Simulation summary

r²SCAN+rVV10 gives polar orthorhombic HfO2 with Zr substituting for 25% of the cations (stress-free, one Hf24Zr8O64 SQS, monodomain, 1 = long axis, 3 = polarization direction with fluorite as the nonpolar reference) (remark: not checked against measurements) a stiffness tensor element c11 of 405 GPa, a stiffness tensor element c22 of 412 GPa, a stiffness tensor element c33 of 399 GPa, a stiffness tensor element c23 of 133 GPa, a stiffness tensor element c13 of 118 GPa and a stiffness tensor element c12 of 157 GPa.
PBEsol gives the polar Pca2₁ phase of ZrO2 with 3.12 cat.% Be and compensating vacancies on 1.56% of O sites ((001) thin film under +2% epitaxial strain, equal biaxial, one Zr31BeO63 SQS supercell, single-domain, Cartesian 1 along the longest lattice vector of the polar cell, 3 along +P with fluorite as the zero of polarization) (remark: not checked against measurements) a stiffness tensor element c11 of 229 GPa, a stiffness tensor element c22 of 323 GPa, a stiffness tensor element c33 of 309 GPa, a stiffness tensor element c23 of 96 GPa, a stiffness tensor element c13 of 69 GPa and a stiffness tensor element c12 of 70 GPa.
LDA predicts that wurtzite GaN with Be on 4.17% of the cation sites and Ti on 4.17% of the cation sites (stress-free, one quasi-random Ga44Be2Ti2N48 cell, single domain) (remark: not checked against measurements) has a stiffness tensor element c11 of 357 GPa, a stiffness tensor element c12 of 138 GPa, a stiffness tensor element c13 of 105 GPa, a stiffness tensor element c33 of 393 GPa and a stiffness tensor element c44 of 93 GPa.
PBEsol predicts that the polar Pca2₁ phase of ZrO2 with 6.25 cat.% Gd and compensating vacancies on 1.56% of O sites ((001) thin film under 0% epitaxial strain, equal biaxial, one Zr30Gd2O63 SQS supercell, single-domain, Cartesian 1 along the longest lattice vector of the polar cell, 3 along +P with fluorite as the zero of polarization) (remark: not checked against measurements) has a stiffness tensor element c11 of 344 GPa, a stiffness tensor element c22 of 366 GPa, a stiffness tensor element c33 of 369 GPa, a stiffness tensor element c23 of 131 GPa, a stiffness tensor element c13 of 118 GPa and a stiffness tensor element c12 of 145 GPa.
PBEsol predicts that In-substituted wurtzite Al0.75Sc0.25N (2.08% cation-site substitution) (zero pressure, one Al35Sc12InN48 SQS, single-domain state) (remark: not checked against measurements) has a stiffness tensor element c11 of 308 GPa, a stiffness tensor element c12 of 143 GPa, a stiffness tensor element c13 of 127 GPa, a stiffness tensor element c33 of 229 GPa and a stiffness tensor element c44 of 96 GPa.
HSE06 gives wurtzite AlN with B on 8.33% of the cation sites and Y on 8.33% of the cation sites (stress-free, one quasi-random Al40B4Y4N48 cell, single domain) (remark: not checked against measurements) a stiffness tensor element c11 of 335 GPa, a stiffness tensor element c12 of 130 GPa, a stiffness tensor element c13 of 121 GPa, a stiffness tensor element c33 of 325 GPa and a stiffness tensor element c44 of 104 GPa.
r2SCAN predicts that polar orthorhombic (Pca21) Hf0.5Zr0.5O2 with Cr on 18.8% of the cation sites and compensating vacancies on 4.69% of the O sites (stress-free, one quasi-random Hf13Zr13Cr6O61 cell, single domain, axis 1 the long one and 3 along the polarization as counted from fluorite) (remark: not checked against measurements) has a stiffness tensor element c11 of 250 GPa, a stiffness tensor element c22 of 339 GPa, a stiffness tensor element c33 of 316 GPa, a stiffness tensor element c23 of 98 GPa, a stiffness tensor element c13 of 62 GPa and a stiffness tensor element c12 of 104 GPa.
r2SCAN gives the polar Pca2₁ phase of HfO2 with 6.25 cat.% Ca and compensating vacancies on 3.12% of O sites ((001) thin film under -2% epitaxial strain, equal biaxial, one Hf30Ca2O62 SQS supercell, single-domain, Cartesian 1 along the longest lattice vector of the polar cell, 3 along +P with fluorite as the zero of polarization) (remark: not checked against measurements) a stiffness tensor element c11 of 416 GPa, a stiffness tensor element c22 of 386 GPa, a stiffness tensor element c33 of 415 GPa, a stiffness tensor element c23 of 147 GPa, a stiffness tensor element c13 of 137 GPa and a stiffness tensor element c12 of 187 GPa.
r2SCAN gives B-substituted wurtzite Al0.67Sc0.33N (16.7% cation-site substitution) ((0001) monodomain film, in-plane biaxial strain +1%, a single quasi-random Al24Sc16B8N48 configuration) (remark: not checked against measurements) a stiffness tensor element c11 of 265 GPa, a stiffness tensor element c12 of 133 GPa, a stiffness tensor element c13 of 116 GPa, a stiffness tensor element c33 of 187 GPa and a stiffness tensor element c44 of 99 GPa.
r2SCAN predicts that wurtzite GaN with Sc on 33.3% of the cation sites ((0001) film at +2% biaxial strain, one quasi-random Ga32Sc16N48 cell, single domain) (remark: not checked against measurements) has a stiffness tensor element c11 of 267 GPa, a stiffness tensor element c12 of 123 GPa, a stiffness tensor element c13 of 114 GPa, a stiffness tensor element c33 of 192 GPa and a stiffness tensor element c44 of 88 GPa.
HSE06 predicts that Gd,Ti-codoped polar orthorhombic (Pca2_1) HfO2 with Gd on 6.25% and Ti on 3.12% of the cation sites and compensating vacancies on 1.56% of the O sites (stress-free, one Hf29Gd2TiO63 SQS, monodomain, 1 = long axis, 3 = polarization direction with fluorite as the nonpolar reference) (remark: not checked against measurements) has a stiffness tensor element c11 of 303 GPa, a stiffness tensor element c22 of 387 GPa, a stiffness tensor element c33 of 391 GPa, a stiffness tensor element c23 of 119 GPa, a stiffness tensor element c13 of 83 GPa and a stiffness tensor element c12 of 113 GPa.
HSE06 predicts that B-substituted wurtzite Al0.75Sc0.25N (8.33% cation-site substitution) (zero pressure, one Al32Sc12B4N48 SQS, single-domain state) (remark: not checked against measurements) has a stiffness tensor element c11 of 305 GPa, a stiffness tensor element c12 of 139 GPa, a stiffness tensor element c13 of 123 GPa, a stiffness tensor element c33 of 244 GPa and a stiffness tensor element c44 of 103 GPa.
LDA predicts that the polar Pca2₁ phase of ZrO2 with 12.5 cat.% Gd and 12.5 cat.% Ta (stress-free, one Zr24Gd4Ta4O64 SQS, monodomain, 1 = long axis, 3 = polarization direction with fluorite as the nonpolar reference) (remark: not checked against measurements) has a stiffness tensor element c11 of 369 GPa, a stiffness tensor element c22 of 378 GPa, a stiffness tensor element c33 of 343 GPa, a stiffness tensor element c23 of 129 GPa, a stiffness tensor element c13 of 120 GPa and a stiffness tensor element c12 of 157 GPa.
r²SCAN+rVV10 gives the polar Pca2₁ phase of HfO2 with 18.8 cat.% Sc and compensating vacancies on 4.69% of O sites (stress-free, one Hf26Sc6O61 SQS, monodomain, 1 = long axis, 3 = polarization direction with fluorite as the nonpolar reference) (remark: not checked against measurements; the polar phase is strongly distorted; a more distorted form of the stress-free polar phase is lower) a stiffness tensor element c11 of 328 GPa, a stiffness tensor element c22 of 397 GPa, a stiffness tensor element c33 of 408 GPa, a stiffness tensor element c23 of 124 GPa, a stiffness tensor element c13 of 89 GPa and a stiffness tensor element c12 of 122 GPa.
r²SCAN+rVV10 predicts that Al-doped ferroelectric orthorhombic HfO2 (Pca2_1) with 12.5% of the cations substituted, the dopants clustered on neighboring sites and charge-compensating vacancies on 3.12% of the O sites (0 GPa, relaxed Hf28Al4O62 supercell, single domain, 1-axis on the long axis, 3-axis on the polarization vector as defined from cubic fluorite) (remark: not checked against measurements) has a stiffness tensor element c11 of 323 GPa, a stiffness tensor element c22 of 377 GPa, a stiffness tensor element c33 of 373 GPa, a stiffness tensor element c23 of 126 GPa, a stiffness tensor element c13 of 93 GPa and a stiffness tensor element c12 of 132 GPa.
LDA gives the polar Pca2₁ phase of ZrO2 with 6.25 cat.% La and compensating vacancies on 1.56% of O sites ((001) thin film under -2% epitaxial strain, equal biaxial, one Zr30La2O63 SQS supercell, single-domain, Cartesian 1 along the longest lattice vector of the polar cell, 3 along +P with fluorite as the zero of polarization) (remark: not checked against measurements) a stiffness tensor element c11 of 410 GPa, a stiffness tensor element c22 of 357 GPa, a stiffness tensor element c33 of 388 GPa, a stiffness tensor element c23 of 142 GPa, a stiffness tensor element c13 of 148 GPa and a stiffness tensor element c12 of 186 GPa.
PBEsol gives wurtzite BeO with Mg on 4.17% of the cation sites (stress-free, one quasi-random Be46Mg2O48 cell, single domain) (remark: not checked against measurements) a stiffness tensor element c11 of 411 GPa, a stiffness tensor element c12 of 125 GPa, a stiffness tensor element c13 of 97 GPa, a stiffness tensor element c33 of 436 GPa and a stiffness tensor element c44 of 129 GPa.
r2SCAN predicts that the polar Pca2₁ phase of ZrO2 with 6.25 cat.% Al and compensating vacancies on 1.56% of O sites ((001) thin film under -1% epitaxial strain, equal biaxial, one Zr30Al2O63 SQS supercell, single-domain, Cartesian 1 along the longest lattice vector of the polar cell, 3 along +P with fluorite as the zero of polarization) (remark: not checked against measurements) has a stiffness tensor element c11 of 336 GPa, a stiffness tensor element c22 of 386 GPa, a stiffness tensor element c33 of 405 GPa, a stiffness tensor element c23 of 138 GPa, a stiffness tensor element c13 of 102 GPa and a stiffness tensor element c12 of 142 GPa.
PBEsol predicts that polar orthorhombic (Pca21) ZrO2 with Lu on 12.5% of the cation sites and Nb on 12.5% of the cation sites (stress-free, one quasi-random Zr24Lu4Nb4O64 cell, single domain, axis 1 the long one and 3 along the polarization as counted from fluorite) (remark: not checked against measurements) has a stiffness tensor element c11 of 332 GPa, a stiffness tensor element c22 of 357 GPa, a stiffness tensor element c33 of 345 GPa, a stiffness tensor element c23 of 119 GPa, a stiffness tensor element c13 of 99 GPa and a stiffness tensor element c12 of 129 GPa.
HSE06 predicts that polar orthorhombic (Pca21) Hf0.5Zr0.5O2 with Tb on 12.5% of the cation sites and compensating vacancies on 3.12% of the O sites (stress-free, one quasi-random Hf14Zr14Tb4O62 cell, single domain, axis 1 the long one and 3 along the polarization as counted from fluorite) (remark: not checked against measurements) has a stiffness tensor element c11 of 310 GPa, a stiffness tensor element c22 of 381 GPa, a stiffness tensor element c33 of 384 GPa, a stiffness tensor element c23 of 130 GPa, a stiffness tensor element c13 of 101 GPa and a stiffness tensor element c12 of 132 GPa.
r2SCAN gives polar orthorhombic ZrO2 with Sn substituting for 3.12% of the cations (stress-free, one Zr31SnO64 SQS, monodomain, 1 = long axis, 3 = polarization direction with fluorite as the nonpolar reference) (remark: not checked against measurements) a stiffness tensor element c11 of 328 GPa, a stiffness tensor element c22 of 382 GPa, a stiffness tensor element c33 of 374 GPa, a stiffness tensor element c23 of 121 GPa, a stiffness tensor element c13 of 89 GPa and a stiffness tensor element c12 of 124 GPa.
LDA gives the polar Pca2₁ phase of Hf0.5Zr0.5O2 with 6.25 cat.% Gd and compensating vacancies on 1.56% of O sites ((001) thin film under +1% epitaxial strain, equal biaxial, one Hf15Zr15Gd2O63 SQS supercell, single-domain, Cartesian 1 along the longest lattice vector of the polar cell, 3 along +P with fluorite as the zero of polarization) (remark: not checked against measurements) a stiffness tensor element c11 of 356 GPa, a stiffness tensor element c22 of 377 GPa, a stiffness tensor element c33 of 356 GPa, a stiffness tensor element c23 of 123 GPa, a stiffness tensor element c13 of 117 GPa and a stiffness tensor element c12 of 138 GPa.
PBEsol gives Ca and Hf co-doped wurtzite GaN (8.33% and 8.33% of cation sites, respectively) ((0001) monodomain film, in-plane biaxial strain 0%, a single quasi-random Ga40Ca4Hf4N48 configuration) (remark: not checked against measurements) a stiffness tensor element c11 of 283 GPa, a stiffness tensor element c12 of 127 GPa, a stiffness tensor element c13 of 104 GPa, a stiffness tensor element c33 of 283 GPa and a stiffness tensor element c44 of 75 GPa.
r²SCAN+rVV10 gives polar orthorhombic (Pca21) ZrO2 with Ge on 6.25% of the cation sites ((001) film at -2% biaxial strain, one quasi-random Zr30Ge2O64 cell, single domain, axis 1 the long one and 3 along the polarization as counted from fluorite) (remark: not checked against measurements) a stiffness tensor element c11 of 400 GPa, a stiffness tensor element c22 of 385 GPa, a stiffness tensor element c33 of 411 GPa, a stiffness tensor element c23 of 146 GPa, a stiffness tensor element c13 of 123 GPa and a stiffness tensor element c12 of 175 GPa.